Calculated properties

- CrZn3Se4 (P-43m), spins alternating (001) planes: r²SCAN-L density of electronic states g(E) within roughly 0.4 eV on either side of the Fermi level 0.517 states/eV per atom, largest local spin magnetic moment μ_spin 3.487 μB
- W3VSi8 (Cmmm): r²SCAN density of electronic states g(E) within roughly 0.4 eV on either side of the Fermi level 0.229 states/eV per atom
- CoPtSe4 (P2/m): HSEsol density of electronic states g(E) within roughly 0.4 eV on either side of the Fermi level 0.250 states/eV per atom
- Sc2Pt8P (P4/mmm): r²SCAN density of electronic states g(E) within roughly 0.4 eV on either side of the Fermi level 0.370 states/eV per atom
- V3S2Te4 (P3m1), no spin: LDA density of electronic states g(E) within roughly 0.4 eV on either side of the Fermi level 0.943 states/eV per atom
- Pd2Pt13 (P-1): HSE06 density of electronic states g(E) within roughly 0.4 eV on either side of the Fermi level 1.224 states/eV per atom
- CdZr3C2 (P63/mmc): LDA density of electronic states g(E) within roughly 0.4 eV on either side of the Fermi level 0.508 states/eV per atom
- BaIn2 (Imma): WC density of electronic states g(E) within roughly 0.4 eV on either side of the Fermi level 0.344 states/eV per atom
- Nb3HfO8 (Pmmm), -1% uniaxial strain along [100]: PBEsol density of electronic states g(E) within roughly 0.4 eV on either side of the Fermi level 0.433 states/eV per atom, strain energy 0.859 meV per atom, σ (uniaxial, tension positive) -2.544 GPa
- Sc5GeSeS4 (C2/m), +1.2% biaxial strain in the (010) plane: HSE06 density of electronic states g(E) within roughly 0.4 eV on either side of the Fermi level 0.184 states/eV per atom, strain energy 3.319 meV per atom, mean biaxial stress (tension positive) 2.125 GPa
- Nb6C5N (P-31m): MS2 density of electronic states g(E) within roughly 0.4 eV on either side of the Fermi level 0.418 states/eV per atom
- AgFe2GaTe4 (P1): PBEsol (remark: not the ground state) density of electronic states g(E) within roughly 0.4 eV on either side of the Fermi level 0.958 states/eV per atom, spin polarization near the Fermi level -55.85 %, largest local spin magnetic moment μ_spin 2.910 μB, E − E(I-42m ordering) 3.864 meV per atom